PET-MAD-S 1.6 (machine-learned potential) predicts that Mg2Cd3SSe4 [R3m] (+1.5% biaxial strain in the (0001) plane, other dimensions held) has an energy relative to the unstrained structure of 4.265 meV/atom and a half-trace of the in-plane stress tensor (compression negative) of 1.634 GPa.
EAM (force field) predicts that ZrNi₄Ag [F4̄3m, #216] (-1.2% biaxial strain in the (001) plane) has an energy relative to the unstrained structure of 2.522 meV/atom and a half-trace of the in-plane stress tensor (compression negative) of -2.601 GPa.
PBEsol predicts that MgZnGeS₄ [I4̄, #82] (-1.2% uniaxial strain along [110]) has an energy relative to the unstrained structure of 0.603 meV/atom and a uniaxial tensile stress (negative in compression) of -0.765 GPa.
CAM-B3LYP predicts that BaCaF2 [R-3m] (+0.8% uniaxial strain along [11-20]) has an energy relative to the unstrained structure of 0.090 meV/atom and a uniaxial tensile stress (negative in compression) of 0.396 GPa.
r2SCAN predicts that LiHgBiF₆ [P3, #143] (-0.5% uniaxial strain along [0001]) has an energy relative to the unstrained structure of 0.085 meV/atom and a uniaxial tensile stress (negative in compression) of -0.429 GPa.
PBEsol gives Be₂Hg₄TeSe₅ [Cm, #8] (-4.5% biaxial strain in the (001) plane) an energy relative to the unstrained structure of 34.38 meV/atom and a half-trace of the in-plane stress tensor (compression negative) of -4.933 GPa.
GFN1-xTB (tight binding) gives Ge₃Si₆C [Cm, #8] (+3% uniaxial strain along [001], other dimensions held) an energy relative to the unstrained structure of 9.341 meV/atom and a uniaxial tensile stress (negative in compression) of 4.744 GPa.
r2SCAN gives W2N [P63/mmc] (+4.5% biaxial strain in the (10-10) plane) (remark: doubtful) an energy relative to the unstrained structure of 81.06 meV/atom.